Sn migration by the vacancy mechanism in zinc-blende GaP (F-43m) (path: the lowest for long-range travel, on Ga's site, paired with a vacancy of Ga, charge -2) was studied in GGA-PBEsol (remark: not checked against measurements), where its diffusion barrier equals 2.04 eV.

Within PBEsol on r2SCAN geometries, Os migration by the vacancy mechanism in Ru (P63/mmc) (on Ru's site, paired with a vacancy of Ru) (remark: not checked against measurements) is found to have an E_m (3D) of 2.76 eV, a highest saddle-point energy for solute jumps, relative to the most stable solute–vacancy pair of 2.76 eV and a binding energy of the solute–vacancy pair (positive values mean binding) of 0.02 eV.

diffusion of the interstitial C in bulk B20 CoSi was studied in GGA-PBEsol (remark: the same calculation in r2SCAN missed its lab check), where its migration barrier E_m equals 0.47 eV.

Within RPBE on r2SCAN geometries, vacancy-mediated K diffusion in Rh1 Si1 (Pnma) (at a Si lattice site with a paired Si vacancy, cell axes ordered b < a < c) (remark: not checked against measurements; activation energies built on it missed their lab check) is found to have a migration energy along [010] of 2.00 eV, an upper bound on the 3D migration barrier of 2.68 eV and a highest saddle-point energy for solute jumps, relative to the most stable solute–vacancy pair of 2.00 eV.